Ge2Sn4SiC [Amm2] by PET-MAD-S 1.6 (machine-learned potential) (remark: doubtful: the cell and its end members may not have kept one structure) => E_mix (ref. Ge2Si5C and Ge2Sn5C, both Amm2) -4.804 meV/atom
Ge2Sn3Si2C [Amm2] by r2SCAN (remark: doubtful: the cell and its end members may not have kept one structure) => E_mix (ref. Ge2Si5C and Ge2Sn5C, both Amm2) 147.2 meV/atom